| compound | symmetry | case | functional | remark | result |
|---|---|---|---|---|---|
| K₂Bi₂O₂SSe | #99 | - | r²SCAN+D3(BJ) | - | mean electron mass 0.26 electron masses |
| MgCd2Nd | Fm-3m | - | HSE06 | doubtful: the run may have ended in a false, metastable or unconverged electronic or spin state | density of states within about 0.4 eV of the Fermi level 1.258 states/eV per atom; spin polarisation near the Fermi level 58.58 %; largest spin moment on one atom 3.675 μB |
| WMoTaC₃ | #174 | - | HSE06 | without LO-TO splitting | top optical phonon 673 cm⁻¹ |
| LiCuGa₂Se₂S₂ | #5 | (010) plane strained biaxially by +1.2% | GLLB-SC | - | computed band gap 2.7 eV |